r²SCAN+rVV10 run on ordered Hg0.8Cd0.2O (C2) finished: shear modulus = 8 GPa, Young's modulus = 24 GPa